Compound	Symmetry	Method	V (MLIP-relaxed) [Å³/atom]	Formation energy from geometry optimization with a machine learning interatomic potential alone [eV per atom]	MLIP hull distance at the MLIP-optimized geometry [meV per atom]
K2Ta2Cl11	I4/m	the learned potential PET-MAD, at its own relaxed structure and not DFT's	32.56	-1.742	69
KTlPb2S3	P21/m	a learned potential, which relaxed it where DFT didn't	28.25	-0.633	6
calcium metaborate	C222	the learned potential PET-MAD, at its own relaxed structure and not DFT's	8.79	-2.735	206
chromic arsenate	I4$_{1}$md	the learned potential PET-OMATPES, at its own relaxed structure and not DFT's	9.59	-1.784	8